DFT results

| compound | case | functional | remark | oxygen-17 hyperfine interaction tensor eigenvalue closest to zero [MHz] | oxygen-17 hyperfine interaction tensor eigenvalue with the middle absolute value [MHz] | principal component of A(¹⁷O) with the largest absolute value [MHz] | core contribution to the ¹⁷O Fermi contact term [MHz] |
|---|---|---|---|---|---|---|---|
| baddeleyite-type hafnium oxide | B at the Hf position, charge +1, spin 1, about C1 symmetry, nucleus: O with 3 Hf at 2.08 to 2.18 Å and 1 O at 2.19 Å, 4.69 Å from the atom with the most spin | hybrid DFT (HSE06) | a lower, rearranged state exists | -2.82 | -3.39 | -78.9 | 21.6 |